Computed values

triclinic Pa$_4$NiO$_{10}$ (#2) by hybrid DFT (HSE06) => sizes of the largest moments within atomic spheres (Ni) 1.02 μB, sizes of the largest moments within atomic spheres (Pa) 0.51 μB